a V_N–2H complex near the Al2SiO5/GaN(0001) interface (1.5 Å into the GaN from interface 1, the Ga face, (0001), of GaN against Al2SiO5) was studied in HSE06 (remark: one site in one model; its depth differs with its charge), where its total spin moment in charge state 0 equals 1 Bohr magnetons and its Hirshfeld spin on the main spin-bearing atom, Ga, q = 0 equals 0.25 Bohr magnetons.
Pb_Te in free-standing monolayer 2H-MoTe2 was studied in HSE06 (remark: such sites, shapes and spins missed their lab check), where its net spin polarization N_↑ − N_↓ in the -1 charge state equals 1 Bohr magnetons, its d(Pb–Mo) to the nearest neighbour at q = -1 equals 3.00 Å, its q_Bader(Pb), charge state -1 equals 0.22 e, its net spin polarization N_↑ − N_↓ in the -2 charge state equals 0.0 Bohr magnetons, its d(Pb–Mo) to the nearest neighbour at q = -2 equals 2.95 Å and its q_Bader(Pb), charge state -2 equals 0.10 e.
Within HSE06, N interstitial defect near the interface between SiO2 and the underlying Si3N4 (1.1 Å into the amorphous SiO2 from interface 2, bonded to 1 N + 1 Si at charge +1, bonded to 3 Si at charge -3) (remark: one site in one model) is found to have a total spin moment in charge state -1 of 0.00 Bohr magnetons, a shortest bond distance from the N atom, to a neighbouring O, charge state -1 of 1.420 Å and an intrinsic atomic orbital charge, N atom, q = -1 of -0.68 e.
interstitial O near the interface of monoclinic HfO2(001) on amorphous SiO2 (0.3 Å into the monoclinic HfO2 from interface 2, bonded to 2 O at charge +2, bonded to 2 Hf + 1 Si at charge -2) was studied in HSE06 (remark: one site in one model), where its total spin moment in charge state 0 equals 0.00 Bohr magnetons, its minimum bond length at the O atom (O–O bond), charge state 0 equals 1.446 Å and its intrinsic atomic orbital charge, O atom, q = 0 equals -0.39 e.
Ge on Ga's site with added H near the interface of Al2O3 on GaN(0001) (3.5 Å into the GaN from interface 1, the Ga face, (0001), of GaN against Al2O3) was studied in HSE06 (remark: one site in one model), where its total spin moment in charge state 0 equals 0.00 Bohr magnetons.
Within HSE06, a regular As-As bond with added O near the interface of Al2O3 on As-terminated In0.5Ga0.5As(001) (1.2 Å into the In0.5Ga0.5As from interface 1, the upper As-terminated (001) face of In0.5Ga0.5As against Al2O3) (remark: one site in one model) is found to have a total spin moment in charge state 0 of 0.00 Bohr magnetons, a shortest bond distance from the O atom, to a neighbouring Al, charge state 0 of 1.703 Å and an intrinsic atomic orbital charge, O atom, q = 0 of -0.88 e.
interstitial oxygen near the 4H-SiC(0001)/Al2O3 interface (0.4 Å into the amorphous Al2O3 from interface 2, the C face, (000-1), of 4H-SiC against Al2O3, bonded to 3 Si at charge +2, bonded to 2 Al + 1 C at charge -2) was studied in HSE06 (remark: one site in one model), where its total spin moment in charge state 0 equals 0.00 Bohr magnetons, its shortest bond distance from the O atom, to a neighbouring C, charge state 0 equals 1.425 Å and its intrinsic atomic orbital charge, O atom, q = 0 equals -0.68 e.
Al on Zr's site near the interface of amorphous ZrO2 on amorphous Al2O3 (1.3 Å into the amorphous ZrO2 from interface 1, at a site bonded to 7 O) was studied in HSE06 (remark: one site in one model), where its total spin moment in charge state +1 equals 0.00 Bohr magnetons, its shortest bond distance from the Al atom, to a neighbouring O, charge state +1 equals 1.747 Å and its intrinsic atomic orbital charge, Al atom, q = +1 equals 1.29 e.
a regular Si atom (as a self-trapping site) near the interface of HfO2/SiO2 on Si(001) (0.2 Å into the amorphous HfO2 from interface 2, the first interface of SiO2 with HfO2, at a site bonded to 4 O) was studied in HSE06 (remark: one site in one model), where its total spin moment in charge state 0 equals 0.00 Bohr magnetons.
an O vacancy with added 2 H near the interface of SiO2 on the polar faces of GaN (0.7 Å into the amorphous SiO2 from interface 1, the Ga face, (0001), of GaN against SiO2) was studied in HSE06 (remark: one site in one model), where its total spin moment in charge state 0 equals 0.00 Bohr magnetons.
Within HSE06, O-site N with added H close to the a-HfO2/a-In2O3 interface (0.6 Å into the amorphous In2O3 from interface 1) (remark: one site in one model; the passivant doesn't stay bonded at the defect; its depth differs with its charge) is found to have a total spin moment in charge state +4 of 2 Bohr magnetons and a Hirshfeld spin on the main spin-bearing atom, N, q = +4 of 1.14 Bohr magnetons.
Within HSE06, near-interface H interstitial in SiO2/Si(001) (0.5 Å into the Si from interface 1, bonded to 1 O at charge +1, bonded to 1 Si at charge -1) (remark: one site in one model; its depth differs with its charge) is found to have a total spin moment in charge state -1 of 0.00 Bohr magnetons, a shortest bond distance from the H atom, to a neighbouring Si, charge state -1 of 1.683 Å and an intrinsic atomic orbital charge, H atom, q = -1 of -0.29 e.
Within HSE06, an H-decorated N vacancy near the interface of Al0.25Ga0.75N grown pseudomorphically on GaN(0001) (1.6 Å into the Al0.25Ga0.75N from interface 2, the N face, (000-1), of GaN against Al0.25Ga0.75N) (remark: one site in one model) is found to have a total spin moment in charge state +1 of 1 Bohr magnetons, a shortest bond distance from the H atom, to a neighbouring Ga, charge state +1 of 1.774 Å, an intrinsic atomic orbital charge, H atom, q = +1 of -0.18 e and a Hirshfeld spin on the main spin-bearing atom, Ga, q = +1 of 0.23 Bohr magnetons.
Within HSE06, As_In defect near the interface between HfO2 and In-terminated InAs(001) (0.9 Å into the InAs from interface 2, the lower cation-terminated (001) face of InAs against HfO2, at a site bonded to 2 As + 2 O) (remark: one site in one model) is found to have a total spin moment in charge state +2 of 0.00 Bohr magnetons, a shortest bond distance from the As atom, to a neighbouring O, charge state +2 of 1.710 Å and an intrinsic atomic orbital charge, As atom, q = +2 of 1.24 e.
Mo replacing Si near the interface of amorphous SiO2 on a single MoS2 layer (6.9 Å into the amorphous SiO2 from interface 2, at a site bonded to 4 O) was studied in HSE06+D3(BJ) (remark: one site in one model), where its total spin moment in charge state 0 equals 2 Bohr magnetons, its shortest bond distance from the Mo atom, to a neighbouring O, charge state 0 equals 1.870 Å, its intrinsic atomic orbital charge, Mo atom, q = 0 equals 1.64 e and its Hirshfeld spin on the main spin-bearing atom, Mo, q = 0 equals 1.59 Bohr magnetons.
Within HSE06, a silicon vacancy close to the interface between a SiO2 overlayer and 4H-SiC(11-20) (3.8 Å into the 4H-SiC from interface 1, at a site bonded to 4 C) (remark: one site in one model) is found to have a total spin moment in charge state -1 of 3 Bohr magnetons, a nearest C–C spacing across the vacancy for q = -1 of 3.32 Å and a Hirshfeld spin on the main spin-bearing atom, C, q = -1 of 0.49 Bohr magnetons.
interstitial H near the interface of amorphous La2O3 on amorphous SiO2 (4.2 Å into the amorphous SiO2 from interface 1, bonded to 1 O at charge +1, bonded to 1 Si at charge -1) was studied in HSE06 (remark: one site in one model), where its total spin moment in charge state 0 equals 1 Bohr magnetons, its intrinsic atomic orbital charge, H atom, q = 0 equals 0.01 e and its Hirshfeld spin on the main spin-bearing atom, H, q = 0 equals 0.91 Bohr magnetons.
Within HSE06, a missing nitrogen atom near the interface of Al0.5Ga0.5N coherently grown on GaN(0001) (1.5 Å into the Al0.5Ga0.5N from interface 2, the N face, (000-1), of GaN against Al0.5Ga0.5N, at a site bonded to 2 Al + 2 Ga) (remark: one site in one model) is found to have a total spin moment in charge state +2 of 1 Bohr magnetons, a nearest Ga–Ga spacing across the vacancy for q = +2 of 3.54 Å and a Hirshfeld spin on the main spin-bearing atom, Ga, q = +2 of 0.17 Bohr magnetons.
Within HSE06, N_O near the a-Al2O3/a-InGa3Zn2O8 interface (0.2 Å into the amorphous InGa3Zn2O8 from interface 1, at a site bonded to 1 Al + 1 Ga + 1 Zn) (remark: one site in one model) is found to have a total spin moment in charge state +1 of 0.00 Bohr magnetons, a shortest bond distance from the N atom, to a neighbouring O, charge state +1 of 1.537 Å and an intrinsic atomic orbital charge, N atom, q = +1 of -0.75 e.
Within HSE06, In_Hf near the a-HfO2/a-InGaZnO4 interface (5.7 Å into the amorphous HfO2 from interface 1, at a site bonded to 7 O) (remark: one site in one model) is found to have a total spin moment in charge state -1 of 0.00 Bohr magnetons, a shortest bond distance from the In atom, to a neighbouring O, charge state -1 of 2.052 Å and an intrinsic atomic orbital charge, In atom, q = -1 of 1.14 e.
interstitial O near the a-SiO2/a-InGaZnO4 interface (model 2) (6.3 Å into the amorphous InGaZnO4 from interface 2, bonded to 1 Ga + 1 In + 1 Zn at charge +2, bonded to 1 Ga + 1 In + 1 Zn at charge -2) was studied in HSE06 (remark: one site in one model; the defect moves or rebonds away from this site; its depth differs with its charge), where its total spin moment in charge state -1 equals 1 Bohr magnetons, its shortest bond distance from the O atom, to a neighbouring Ga, charge state -1 equals 1.860 Å, its intrinsic atomic orbital charge, O atom, q = -1 equals -0.97 e and its Hirshfeld spin on the main spin-bearing atom, O, q = -1 equals 0.48 Bohr magnetons.
one H atom on free-standing monolayer 1H-WSe2 with one Se vacancy in the upper face (where it lands from above) was studied in HSE06-D3(BJ) on r2SCAN+rVV10 geometries, where its total spin magnetic moment equals 1 Bohr magnetons and its calculated HOMO–LUMO gap at the Γ point in a periodic sheet of 80 atoms equals 1.19 eV.
Within HSE06, a near-interface V_Si decorated with H at the Si4O5N2–Si(001) interface (1.0 Å into the Si from interface 1) (remark: one site in one model; the passivant doesn't stay bonded at the defect; the defect moves or rebonds away from this site) is found to have a total spin moment in charge state +1 of 0.00 Bohr magnetons, a shortest bond distance from the H atom, to a neighbouring Si, charge state +1 of 1.458 Å and an intrinsic atomic orbital charge, H atom, q = +1 of -0.18 e.
Within HSE06, interstitial H near the interface of Al2O3 on Al0.25Ga0.75N(0001) (5.0 Å into the Al0.25Ga0.75N from interface 2, the N face, (000-1), of Al0.25Ga0.75N against Al2O3, bonded to 1 N at charge +1, bonded to 1 Al + 2 Ga at charge -1) (remark: one site in one model) is found to have a total spin moment in charge state -1 of 0.00 Bohr magnetons, a shortest bond distance from the H atom, to a neighbouring Al, charge state -1 of 1.753 Å and an intrinsic atomic orbital charge, H atom, q = -1 of -0.27 e.